Calculated properties

compound & system & theory & shortest bond length from Ce to the ligand's sulfuryl O [Å] & longest bond length from Ce to the ligand's sulfuryl O [Å] & Ce–OH bond length [Å] & distance from Ce to the nearest coordinated water oxygen [Å] & longest Ce–water bond distance [Å] \\
\hline
[Ce(SO$_{4}$)$_{2}$(OH)(H$_{2}$O)$_{5}$]²⁻(aq) & dodecahedral, doublet, ligand bound by 2 sulfuryl O; ligand, in any protonation state: sulfate & B3LYP-D4/C-PCM with no outer waters & 2.516 & 2.535 & 2.275 & 2.592 & 2.702 \\